| Crystal | Space group | Case | Functional | Result | expt. |
|---|---|---|---|---|---|
| orthorhombic Ga3SbNAs3 | Pmm2, no. 25 | - | rev-vdW-DF2 | DOS near E_F (about ±0.2 eV) 0.454 states/eV per atom | - |
| tetragonal Ru3Ti2Nb | P4/mmm, no. 123 | at the lattice parameters of ZrTi2Ru3 | OFR2 | DOS near E_F (about ±0.2 eV) 0.625 states/eV per atom | - |
| cubic MgCo3C | Pm-3m, no. 221 | at the lattice parameters of Co3ZnC | TASK | DOS near E_F (about ±0.2 eV) 0.441 states/eV per atom; spin polarization near the Fermi level -58.90 %; maximum local spin moment 0.435 μ_B | - |
| tetragonal PdTa | P4/nmm, no. 129 | - | r2SCAN+rVV10 | DOS near E_F (about ±0.2 eV) 0.493 states/eV per atom; mean carrier speed at the Fermi energy 4.838 10⁵ m/s | - |
| hexagonal SnNiZr | P6_3mc, no. 186 | - | DFT (PBEsol) | DOS near E_F (about ±0.2 eV) 0.252 states/eV per atom; arithmetic mean of the Voigt and Reuss shear moduli 72.59 GPa; aggregate Young's modulus Y (VRH) 183.3 GPa; elastic tensor component C11 238.6 GPa; elastic tensor component C12 109.1 GPa; elastic tensor component C13 79.63 GPa | SnNiZr (half-Heusler, F-43m): shear modulus 75.1 GPa (isotropic polycrystal, printed as c44, RUS), Young's modulus 241.1 GPa (polycrystal, nanoindentation) |
| WTi2Al | P42/mmc | on the lattice of WMo2Al | HSE06 hybrid DFT | DOS near E_F (about ±0.2 eV) 1.085 states/eV per atom | - |
| Mg2LaZn3 | P6/mmm | - | DFT (PBEsol) | DOS near E_F (about ±0.2 eV) 0.447 states/eV per atom; arithmetic mean of the Voigt and Reuss shear moduli 38.49 GPa; aggregate Young's modulus Y (VRH) 94.65 GPa; elastic tensor component C11 99.69 GPa; elastic tensor component C12 36.90 GPa; elastic tensor component C13 31.29 GPa | - |
| monoclinic Au2SbSn | Pm, no. 6 | - | HLE17 | DOS near E_F (about ±0.2 eV) 0.417 states/eV per atom; mean carrier speed at the Fermi energy 10.01 10⁵ m/s | - |
| orthorhombic InTi3O | Cmmm, no. 65 | - | HSE06 hybrid DFT | DOS near E_F (about ±0.2 eV) 0.442 states/eV per atom | - |
| orthorhombic Co5IrNb2 | Amm2, no. 38 | - | DFT (PBEsol) | DOS near E_F (about ±0.2 eV) 0.875 states/eV per atom; arithmetic mean of the Voigt and Reuss shear moduli 136.9 GPa; aggregate Young's modulus Y (VRH) 352.4 GPa; isotropic Poisson ratio (VRH) 0.286; longitudinal sound speed in the polycrystalline material 6.312 km s⁻¹; polycrystalline shear wave velocity 3.453 km s⁻¹ | - |
| trigonal Ge2S3Te | P3m1, no. 156 | at the lattice parameters of Hf2S3Te | HSE06 hybrid DFT | DOS near E_F (about ±0.2 eV) 0.240 states/eV per atom | - |
| monoclinic Ni2Cu3 | C2/m, no. 12 | at the lattice parameters of Mo3Ni2 | DFT (PBEsol) | DOS near E_F (about ±0.2 eV) 1.183 states/eV per atom | - |